NbCa2O3N [Cmc2_1, no. 36]
functional: r²SCAN
static relative permittivity: 14.6

Ca4P6O19 [P-1, no. 2]
functional: r²SCAN
static relative permittivity: 8.1

Sr6Te3Se2S [C2/m, no. 12]
functional: r2SCAN and r2SCAN+rVV10
static relative permittivity: 10.5

RbCuF3 [I4/mcm]
functional: r2SCAN and HSE06
static relative permittivity: 6.0